Calculated properties

Q: What does HSE06@PBE give for Zn4TeSSe2 (P3m1) ((2+2) SL)?
A: The calculated VBM–CBM gap is 1.22 eV.

Task: estimate the DFT (PBEsol) result for CsKNa2Au4 (Pmmm) ((3+3) SL).
Answer: calculated VBM–CBM gap 0.00 eV